Computed values

## alpha-aluminum(III) oxide (space group R-3c, rhombohedral), (F(O)–Hᵢ) defect complex, charge -1, spin 1/2, about C1 symmetry, nucleus: Al with 5 O at 1.85 to 2.13 Å, with the most spin
r2SCAN on HSE06 geometries results
remark: this charge is never the stable one; the isotropic part lacks core polarization
a_iso(²⁷Al): 935 MHz
axial hyperfine coupling constant b of ²⁷Al with A∥ = a + 2b: 31.2 MHz